Computed values

[DFT-PBEsol] PtPI, 2D form, ε_biax = +4% in plane (remark: doubtful): EA = 3.89 eV
[DFT (LDA)] ordered Ge0.5Si0.5O2 (space group C2), (001)-plane biaxial strain: +1.6%: average volume per atom = 15.4 Å³ per atom